Computed values

formula & space group & system & method & volume [Å³/atom] \\
\hline
rhombohedral Hf$_4$TiCN$_4$ & R3m & - & SevenNet-l3i5 (machine-learned potential) & 11.5 \\
trigonal InGa$_3$Se$_2$S$_2$ & P3m1 & at 3 GPa & PBE+D3(BJ) & 22.5 \\